Task: estimate the DFT (LDA) result for MoZrCN [P3m1, no. 156].
Answer: lowest Γ-point phonon frequency excluding acoustic modes (imaginary reported as negative) 160.6 1/cm

Task: estimate the PET-OMat-S (machine-learned potential) result for W6Cr7 [R-3m].
Answer: lowest Γ-point phonon frequency excluding acoustic modes (imaginary reported as negative) 62.81 1/cm

Q: What does MACE-MPA-0 (machine-learned potential) give for Ni2Fe [Pmmm, no. 47]?
A: The lowest Γ-point phonon frequency excluding acoustic modes (imaginary reported as negative) is 96.82 1/cm.

Task: estimate the PET-MAD-S 1.6 (machine-learned potential) result for YSc2InN4 [I-4m2].
Answer: lowest Γ-point phonon frequency excluding acoustic modes (imaginary reported as negative) 149.3 1/cm